Simulation summary

Within r2SCAN, Na on Ga's site in β-Ga2O3 (C2/m) (on the Ga site with 6 O neighbours at a mean 2.00 Å, net spin 1 μB at charge +1 and 0 μB at charge 0) (remark: the spin is unsure; the host also self-traps holes; from an extrapolated curve; such barriers missed their lab check, and real ones can be far lower) is found to have a Marcus barrier height for hole trapping at the defect with charge 0 of 0.07 eV.

Within r2SCAN ΔSCF on r2SCAN+rVV10 geometries, an F atom (bonded to C, and to Hf of the surface) of intact adsorbed CF2 on amorphous HfO2 surface at a coverage of 6.7 OH per nm² (adsorbed at a surface density of 0.84 × 10¹⁴ per cm²) (remark: not checked against measurements; one small patch, and a learned potential made the glass; partly dissociated, with a bond stretched by over 18%; at best metastable, as a reacted form is lower; a bond of the surface opens) is found to have a F 1s XPS chemical shift referenced to the F atom bonded to C in the free CF2 molecule of -5.79 eV, a ΔBE_initial(F 1s) vs. F bonded to C in CF2(g) of -3.02 eV and a screening contribution to the F 1s binding energy shift with respect to F bound to C in gaseous CF2 of -2.77 eV.